PBE gives CsSbTe₂ [R-3m, #166] a net magnetization of 0.00 μ_B/atom.